First-principles data

- CrCuFePtW4 (I4/mmm, no. 139): DFT-r2SCAN (remark: the magnetic order is undecided) maximum atomic magnetic moment μ_max 2.56 μB, μ_0M_s 0.00 T, absolute spin polarisation at the Fermi level 0.00 %, magnetic energy difference ΔE = E_other − E_FM (lowest-energy other order) -3 meV per magnetic atom
- Mn3SSe2 (Cmcm, no. 63): r2SCAN+rVV10 maximum atomic magnetic moment μ_max 4.27 μB, μ_0M_s 0.00 T, magnetic energy difference ΔE = E_other − E_FM (lowest-energy other order) -205 meV per magnetic atom
- Co16La2V (R3m, no. 160): DFT-r2SCAN maximum atomic magnetic moment μ_max 1.90 μB, μ_0M_s 1.13 T, absolute spin polarisation at the Fermi level 56 %
- Cr2Ge (I4/mcm, no. 140): DFT-r2SCAN maximum atomic magnetic moment μ_max 3.19 μB, μ_0M_s 0.00 T, absolute spin polarisation at the Fermi level 0.00 %, magnetic energy difference ΔE = E_other − E_FM (lowest-energy other order) -405 meV per magnetic atom
- CoH6V2 (Immm, no. 71): DFT-r2SCAN maximum atomic magnetic moment μ_max 1.32 μB, μ_0M_s 0.00 T, absolute spin polarisation at the Fermi level 0.00 %
- N2PbPm3TlYb3 (R-3m, no. 166): r2SCAN+rVV10 (remark: 4f moments left out; the magnetic order is undecided) maximum atomic magnetic moment μ_max 0.18 μB, μ_0M_s 0.01 T, absolute spin polarisation at the Fermi level 28 %, magnetic energy difference ΔE = E_other − E_FM (lowest-energy other order) -1.3 meV per magnetic atom
- Ir3Mn2O8 (P4_332, no. 212): r2SCAN+U (remark: the magnetic order is undecided) maximum atomic magnetic moment μ_max 3.95 μB, μ_0M_s 0.29 T, absolute spin polarisation at the Fermi level 62 %, magnetic energy difference ΔE = E_other − E_FM (lowest-energy other order) -32 meV per magnetic atom
- TaTcO4 (I41md): DFT-HSE06 maximum atomic magnetic moment μ_max 1.14 μB, μ_0M_s 0.00 T, magnetic energy difference ΔE = E_other − E_FM (lowest-energy other order) -115 meV per magnetic atom
- BaTa5Ni3 (R-3m): DFT-r2SCAN (remark: the magnetic order is undecided) maximum atomic magnetic moment μ_max 0.19 μB, μ_0M_s 0.05 T, absolute spin polarisation at the Fermi level 17 %, magnetic energy difference ΔE = E_other − E_FM (lowest-energy other order) 0.0 meV per magnetic atom
- FeGeSn2 (P-3m1, no. 164): DFT-r2SCAN maximum atomic magnetic moment μ_max 2.30 μB, μ_0M_s 0.00 T, absolute spin polarisation at the Fermi level 0.00 %, magnetic energy difference ΔE = E_other − E_FM (lowest-energy other order) -18 meV per magnetic atom
- Ca4O5V (R-3m, no. 166): DFT-r2SCAN maximum atomic magnetic moment μ_max 2.18 μB, μ_0M_s 0.00 T, magnetic energy difference ΔE = E_other − E_FM (lowest-energy other order) -110 meV per magnetic atom
- Al2Co13Y3 (Cmmm, no. 65): DFT-r2SCAN maximum atomic magnetic moment μ_max 1.88 μB, μ_0M_s 0.34 T, absolute spin polarisation at the Fermi level 24 %, magnetic energy difference ΔE = E_other − E_FM (lowest-energy other order) -13 meV per magnetic atom
- GaInNi2O5 (P-1, no. 2): r2SCAN+U (remark: the magnetic order is undecided) maximum atomic magnetic moment μ_max 1.70 μB, μ_0M_s 0.24 T, magnetic energy difference ΔE = E_other − E_FM (lowest-energy other order) -37 meV per magnetic atom
- CsCl-type AlGd (Pm-3m, no. 221): DFT-r2SCAN maximum atomic magnetic moment μ_max 7.28 μB, μ_0M_s 0.00 T, absolute spin polarisation at the Fermi level 0.00 %, magnetic energy difference ΔE = E_other − E_FM (lowest-energy other order) -56.6 meV per magnetic atom
- CoHMnO4 (Pc, no. 7): r2SCAN+rVV10 maximum atomic magnetic moment μ_max 2.35 μB, μ_0M_s 0.00 T, magnetic energy difference ΔE = E_other − E_FM (lowest-energy other order) -48 meV per magnetic atom
- Ba2V5SbAs4 (I4/m): DFT-r2SCAN (remark: the magnetic order is undecided) maximum atomic magnetic moment μ_max 1.83 μB, μ_0M_s 0.04 T, absolute spin polarisation at the Fermi level 25 %
- Ti2TcO6 (P21/c): r2SCAN+U maximum atomic magnetic moment μ_max 1.61 μB, μ_0M_s 0.00 T, magnetic energy difference ΔE = E_other − E_FM (lowest-energy other order) -96 meV per magnetic atom
- AlIrO3 (P2_1/c, no. 14): DFT-r2SCAN (remark: the magnetic order is undecided) maximum atomic magnetic moment μ_max 0.06 μB, μ_0M_s 0.02 T, absolute spin polarisation at the Fermi level 2 %, magnetic energy difference ΔE = E_other − E_FM (lowest-energy other order) 0.0 meV per magnetic atom
- Mo2O4Sr (I4_1/amd, no. 141): r2SCAN+U maximum atomic magnetic moment μ_max 1.77 μB, μ_0M_s 0.00 T, magnetic energy difference ΔE = E_other − E_FM (lowest-energy other order) -42.3 meV per magnetic atom
- Ba3P3Ru (C2/m, no. 12): DFT-r2SCAN (remark: the magnetic order is undecided) maximum atomic magnetic moment μ_max 0.25 μB, μ_0M_s 0.00 T, absolute spin polarisation at the Fermi level 0.00 %, magnetic energy difference ΔE = E_other − E_FM (lowest-energy other order) -4 meV per magnetic atom
- Ni3Pd5Se (Amm2, no. 38): DFT-r2SCAN (remark: the magnetic order is undecided) maximum atomic magnetic moment μ_max 1.05 μB, μ_0M_s 0.00 T, absolute spin polarisation at the Fermi level 0.00 %, magnetic energy difference ΔE = E_other − E_FM (lowest-energy other order) -4 meV per magnetic atom
- Be4Fe8Re2SiW (P4/mmm, no. 123): DFT-r2SCAN maximum atomic magnetic moment μ_max 2.14 μB, μ_0M_s 0.00 T, absolute spin polarisation at the Fermi level 0.00 %, magnetic energy difference ΔE = E_other − E_FM (lowest-energy other order) -34 meV per magnetic atom
- In2Ni9Y (P4/mbm, no. 127): DFT-r2SCAN maximum atomic magnetic moment μ_max 0.64 μB, μ_0M_s 0.00 T, absolute spin polarisation at the Fermi level 0.00 %, magnetic energy difference ΔE = E_other − E_FM (lowest-energy other order) -9 meV per magnetic atom
- CoMgNiO4 (Imma, no. 74): r2SCAN+U maximum atomic magnetic moment μ_max 1.66 μB, μ_0M_s 0.00 T, magnetic energy difference ΔE = E_other − E_FM (lowest-energy other order) -60 meV per magnetic atom